Compound & Symmetry & Case & Method & Remark & Result \\
\hline
Zr$_3$AlO(1 3 1) surface & Cmcm & - & r2SCAN meta-GGA & - & surface energy 1.83 J/m2 \\
TiTaN & P3m1 & - & r2SCAN+DMFT at 600 K with no U on the anions & - & weight of the conductivity under 0.5 eV by DMFT, as a share of the bands' 80 %; daylight transmittance of a 10 nm film by DMFT 21.6 %; reflectance at 633 nm by DMFT 51 %; paramagnet's gap in DMFT's optics 0.0 eV \\
La2MnO2Se2 & Cmc21 & - & r2SCAN meta-GGA & - & bulk modulus 73 GPa \\
MgV$_2$O$_5$ & Cmcm & - & r2SCAN+U & - & mean linear thermal expansion at 300 K in the full quasi-harmonic approximation by r2SCAN+U 4.7 10⁻⁶/K; share of the positive part of the expansion at 300 K that modes with a negative Grüneisen parameter cancel, by r2SCAN+U 20 % \\
CaRu$_2$P$_2$ & I4/mmm & - & Meep, on r2SCAN+rVV10 & - & wire-grid extinction ratio at 365 nm 22.4 dB; wire-grid transmittance at 365 nm 65 % \\
HfZr$_3$N$_4$ & P$\bar{3}$m1 & - & r2SCAN meta-GGA & - & density 8.80 g/cm³; energy above competing phases 0 meV/atom; cohesive energy 7.28 eV/atom; states at Fermi level 0.08 per eV per atom \\
Ca$_3$SbBO$_3$ & P6$_3$/mmc & - & r2SCAN meta-GGA & - & shear modulus 46 GPa; Young's modulus 112 GPa \\
AuScS$_2$ & R$\bar{3}$m & - & r2SCAN+rVV10 & - & density 5.68 g/cm³; cohesive energy 4.91 eV/atom \\
Li$_4$TeO$_5$($\bar{1}$ 2 1) surface & P$\bar{1}$ & - & r2SCAN meta-GGA & - & surface energy 0.88 J/m2 \\
Sc3As2S & Immm & - & r2SCAN meta-GGA & - & energy of formation -1.80 eV/atom \\
HfVSi(0 0 1) surface & P4/nmm & - & r2SCAN meta-GGA & - & surface energy 2.44 J/m2 \\
Ti$_4$CrTe$_2$ & I4/mcm & - & r2SCAN meta-GGA & - & energy of formation -0.47 eV/atom \\
SrPd$_2$Ga$_2$(0 0 1) surface & P4/nmm & - & r2SCAN meta-GGA & - & surface energy 1.02 J/m2 \\
Rh3Te2 & Cmcm & (110) surface & r2SCAN meta-GGA & - & surface energy 0.67 J/m2 \\
Y$_2$Ge$_2$O$_7$ & P2$_1$/c & - & r2SCAN meta-GGA & - & net moment 0.00 μB/atom \\
tetragonal Sr$_2$MgWO$_6$ & - & - & r2SCAN meta-GGA & - & lattice thermal conductivity in its best direction at 300 K by the Boltzmann equation in r2SCAN 3.10 W/(m K) \\
rocksalt SrTe & - & - & HSE06 with spin-orbit coupling where it matters, at 300 K & - & density-of-states mass of the holes in HSE06 0.76 mₑ; density-of-states mass of the electrons in HSE06 0.88 mₑ \\
Zr$_4$CN(1 1 0) surface & Imma & - & DFT (PBEsol) & - & work function 3.55 eV \\
Ho$_3$CrO$_6$ & R$\bar{3}$ & - & HSE06 hybrid DFT & 4f levels left out & calculated least direct gap 5.07 eV \\
Cu2ZnGeTe2S2 & C2 & - & HSE06 hybrid DFT & - & calculated least direct gap 1.07 eV; calculated band gap with spin-orbit coupling 0.96 eV \\
Sr3TiO5 & I4/mcm & - & r2SCAN meta-GGA & - & bulk modulus 84 GPa \\
BaRhCd & C2/m & - & r2SCAN meta-GGA & - & bulk modulus 33 GPa \\
Th$_6$Sn$_2$As & P$\bar{6}$2m & - & r2SCAN meta-GGA & - & volume 30.4 Å³/atom \\
MnFeAl$_2$ & P4/mmm & - & r2SCAN, from the Fermi surface & - & mean plasma frequency 3.25 eV \\